Simulation summary

atomic fluorine incorporated interstitially just below the (0001)-oriented Ru surface, F coverage 5.2 atoms/nm² (3 per cell), most weakly bound atom at its most stable site 2.15–4.3 Å below the surface, the rest staying adsorbed / r2SCAN+rVV10 on rescaled rev-vdW-DF2 geometries (remark: the same calculation in rev-vdW-DF2 missed its lab check on pure metals; metastable, as a structure with a displaced host atom lies lower) / energy difference ΔE with respect to F at the surface adsorption site 6.36 eV
Ca-doped polar orthorhombic (Pca2_1) Hf₀.₅Zr₀.₅O₂ with Ca on 3.12% of cation sites, compensating vacancies on 1.56% and uncompensated vacancies on 1.56% of the O sites, cell and ions relaxed to zero stress, single Zr₁₆Hf₁₅CaO₆₂ SQS cell, single-domain state, 1 along the long axis, 3 along P measured from the fluorite phase / r2SCAN+rVV10 (remark: not checked against measurements) / elastic constant C44 84 GPa / elastic constant C55 83 GPa / elastic constant C66 119 GPa
an O vacancy with added H and F near the interface of monoclinic HfO2(001) on amorphous SiO2, 0.2 Å into the monoclinic HfO2 from interface 1 / r2SCAN meta-GGA (remark: one site in one model; shallow levels aren't counted; includes a wider rearrangement of the stack) / stable charge state with the Fermi level at the VBM of monoclinic HfO₂ 2 e / stable charge with the Fermi level at the CBM of monoclinic HfO₂ -2 e
Si(110) surface with all other sites capped by H, band of the bend of SiH bonded to three Si (8 modes per cell) beside the reacting site before the step GaCl3(g) → GaCl2* + Cl* (at two bonded surface atoms (bare Si and bare Si)), cell area 1.3 nm² / r2SCAN+rVV10 / harmonic wave number of the lowest-energy mode in the band 605 cm-1 / position of the band's highest-lying mode in the harmonic approximation 643 cm-1